First-principles data

formula  symmetry  case  functional  remark  result  experiment
Gd2Mn3Sb4S12  Cm  -  PBE+U  -  largest spin moment on one atom 6.870 μB  -
InGa2N3  R3  -1.2% biaxial strain in the (0001) plane  GGA-PBE  -  volume 13 Å³ per atom  -
W2MoN3  P-6m2  -1% uniaxial strain along [1-100]  MACE-MPA-0 (machine-learned potential)  -  volume 10 Å³ per atom  -
ordered In0.2Ga0.8N  R3m  -3% biaxial strain in the (0001) plane  DFT-LDA  -  calculated smallest direct gap 0.668 eV  In0.2Ga0.8N (alloy, P63mc): band gap = 2.4 eV (film, 298 K, n-type, corrected for Fermi energy using interpolated electron mass, resonant Raman scattering)
Sc2GaAlO6  P-6m2  -3.6% biaxial strain in the (0001) plane, other dimensions held  SevenNet-l3i5 (machine-learned potential)  -  energy relative to the unstrained cell 43.00 meV/atom; mean in-plane stress, positive in tension -19.25 GPa  -
β-NaBH4  P4_2/nmc  started as P42/nmc  GGA-PBEsol  -  volume 9 Å³ per atom  -
ordered GaTe0.5S0.5  P-6m2  +1.5% biaxial strain in the (0001) plane  PBE+D3(BJ)  doubtful: differences from other cells or methods may come from unequal k-meshes, smearings or other settings; without LO-TO splitting  top optical phonon 298 cm⁻¹  -
AgBiOTe  P4/nmm  -  GGA-PBEsol  -  energy of formation -0.6 eV per atom  -